Calculated properties

We ran GGA-PBEsol on a sheet of Cs2Se and found that its average nearest-neighbor distance is 3.471 Å, its out-of-plane distance between the outermost atoms is 3.036 Å, its lattice parameter along the a axis is 5.406 Å and its mean distance d_avg of the 6 nearest atoms from the Se site is 3.471 Å.
When a freestanding sheet of AsBiSe2Te (keeping the BiSbSe2Te lattice) is calculated with GGA-PBEsol, the average nearest-neighbor distance is 2.818 Å, the out-of-plane distance between the outermost atoms is 6.784 Å and the mean distance d_avg of the 6 nearest atoms from the As site is 2.838 Å.
When InGaSeTe [R3m] (+2.4% biaxial strain in the (0001) plane, other dimensions held) is calculated with PBE+D3(BJ), the average nearest-neighbor distance is 2.669 Å, the shortest center-to-vertex distance in the Ga coordination polyhedron is 2.637 Å and the first-shell Ga bond distance (max.) is 2.707 Å.
When MoS7SeTi3 [P3m1] (ε = +3.6% along [11-20], all other strain components zero) is calculated with PBE+D3(BJ), the average nearest-neighbor distance is 2.430 Å, the shortest center-to-vertex distance in the S coordination polyhedron is 2.394 Å and the first-shell S bond distance (max.) is 2.454 Å.
When FeCl2 [P42/mnm] (-2.4% biaxial strain in the (001) plane, other dimensions held) is calculated with GGA-PBE (remark: not the ground state), the average nearest-neighbor distance is 2.433 Å, the shortest center-to-vertex distance in the Cl coordination polyhedron is 2.433 Å and the first-shell Cl bond distance (max.) is 2.454 Å.
We ran GGA-PBEsol on Ca3Cu2FeO6 (calcium copper iron oxide) [P4/mmm] (+1.5% (001) biaxial strain, out-of-plane dimension fixed) and found that its average nearest-neighbor distance is 2.071 Å, its shortest center-to-vertex distance in the Cu coordination polyhedron is 1.940 Å and its first-shell Cu bond distance (max.) is 1.940 Å.
When HfTi2VO8 (hafnium titanium vanadium oxide) [Pmmm] (strained +5.4% in shear between [010] and [001]) is calculated with GGA-PBE, the average nearest-neighbor distance is 1.973 Å, the shortest center-to-vertex distance in the Ti coordination polyhedron is 1.946 Å and the first-shell Ti bond distance (max.) is 2.055 Å.
We ran GGA-PBEsol on As5Ga6P [P3m1] (keeping the Al6PAs5 lattice) and found that its average nearest-neighbor distance is 2.434 Å and its mean distance d_avg of the 4 nearest atoms from the Ga site is 2.445 Å.
We ran GGA-PBEsol on C2HfSi [P63mc] (ε = +3% along [11-20], all other strain components zero) and found that its average nearest-neighbor distance is 1.953 Å, its shortest center-to-vertex distance in the Si coordination polyhedron is 1.862 Å and its first-shell Si bond distance (max.) is 2.043 Å.
We ran r2SCAN meta-GGA on a freestanding sheet of Sc2Sn2S5 (scandium tin sulfide) and found that its average nearest-neighbor distance is 2.688 Å, its out-of-plane distance between the outermost atoms is 12.79 Å, its lattice parameter along the a axis is 3.878 Å and its mean distance d_avg of the 6 nearest atoms from the Sn site is 2.871 Å.
We ran GGA-PBEsol on CuMnO2 (copper manganese oxide) [C2/m] (strained +1.8% in shear between [001] and [010]) (remark: not the ground state) and found that its average nearest-neighbor distance is 1.848 Å, its shortest center-to-vertex distance in the O coordination polyhedron is 1.822 Å and its first-shell O bond distance (max.) is 1.934 Å.
When CGd3Sb [Pm-3m] (strained +4.5% in shear between [110] and [001]) is calculated with GGA-PBE, the average nearest-neighbor distance is 2.659 Å, the shortest center-to-vertex distance in the Sb coordination polyhedron is 3.431 Å and the first-shell Sb bond distance (max.) is 3.542 Å.
When Ge4O12TiZr [C2] (strained +2.4% in shear between [001] and [010]) is calculated with GGA-PBE, the average nearest-neighbor distance is 1.792 Å and the first-shell Ge bond distance (max.) is 1.807 Å.
When SnZr2Te6 (tin zirconium telluride) [P-3m1] (keeping the SnPt2Te6 lattice) is calculated with rev-vdW-DF2, the average nearest-neighbor distance is 2.863 Å and the mean distance d_avg of the 6 nearest atoms from the Zr site is 2.861 Å.
When InGaS2 (indium gallium sulfide) [P-6m2] (ε = +3% along [0001], all other strain components zero) is calculated with PBE+D3(BJ), the average nearest-neighbor distance is 2.445 Å, the shortest center-to-vertex distance in the S coordination polyhedron is 2.386 Å and the first-shell S bond distance (max.) is 2.503 Å.
When zinc oxide (strained +4.5% in shear between [11-20] and [0001]) is calculated with DFT-LDA, the average nearest-neighbor distance is 1.950 Å, the shortest center-to-vertex distance in the Zn coordination polyhedron is 1.950 Å and the first-shell Zn bond distance (max.) is 1.957 Å.
We ran r2SCAN meta-GGA on a freestanding sheet of InSbSeTe2 (keeping the BiSbTe2Se lattice) and found that its average nearest-neighbor distance is 2.922 Å, its out-of-plane distance between the outermost atoms is 6.852 Å and its mean distance d_avg of the 6 nearest atoms from the In site is 2.949 Å.
When HfCo6Ge6 (hafnium cobalt germanide) [P6/mmm] (ε = -2.4% along [1-100], all other strain components zero) is calculated with GGA-PBE, the average nearest-neighbor distance is 2.444 Å, the shortest center-to-vertex distance in the Co coordination polyhedron is 2.407 Å and the first-shell Co bond distance (max.) is 2.625 Å.
We ran GGA-PBE on Ge3Si3N8 [Pm] (+2.4% biaxial strain in the (100) plane, other dimensions held) and found that its average nearest-neighbor distance is 1.803 Å, its shortest center-to-vertex distance in the Si coordination polyhedron is 1.762 Å and its first-shell Si bond distance (max.) is 1.823 Å.
We ran GGA-PBE on the Cu-Mo compound CuMo [Cmmm] (keeping the TiMo lattice) and found that its average nearest-neighbor distance is 2.674 Å and its mean distance d_avg of the 14 nearest atoms from the Cu site is 2.932 Å.
When MoWS4 [P-6m2] (+1.6% biaxial strain in the (0001) plane, other dimensions held) is calculated with rev-vdW-DF2, the average nearest-neighbor distance is 2.425 Å, the shortest center-to-vertex distance in the W coordination polyhedron is 2.427 Å and the first-shell W bond distance (max.) is 2.427 Å.
We ran GGA-PBEsol on CdZnW2O8 (cadmium zinc tungsten oxide) [P2] (strained +3% in shear between [001] and [010]) and found that its average nearest-neighbor distance is 1.893 Å, its shortest center-to-vertex distance in the O coordination polyhedron is 1.798 Å and its first-shell O bond distance (max.) is 2.425 Å.
When β-molybdenum digermanide [I4/mmm] (+1% (001) biaxial strain, out-of-plane dimension fixed) is calculated with GGA-PBE, the average nearest-neighbor distance is 2.697 Å, the shortest center-to-vertex distance in the Mo coordination polyhedron is 2.732 Å and the first-shell Mo bond distance (max.) is 2.803 Å.
We ran r2SCAN meta-GGA on scandium tantalate [Cmc21] (ε = +3% along [010], all other strain components zero) and found that its average nearest-neighbor distance is 1.962 Å, its shortest center-to-vertex distance in the Sc coordination polyhedron is 2.080 Å and its first-shell Sc bond distance (max.) is 2.554 Å.